## Ga2Mn2Sc2C in C2/m, no. 12, at 10 GPa
MACE-MPA-0 (machine-learned potential) results
cell volume per atom: 13.6 Å3/atom

## CrCs2ClBr5 in I4mm, no. 107, biaxially strained by -1.2% in the (001) plane
SOGGA results
cell volume per atom: 30.9 Å3/atom

## In4Sc5Ge in P4/mmm, no. 123, biaxially strained by -3% in the (110) plane
PET-OMat-S (machine-learned potential) results
cell volume per atom: 21.2 Å3/atom

## C6H6In2F2O4 in P-1, no. 2
HSE06+D3 results
cell volume per atom: 11.3 Å3/atom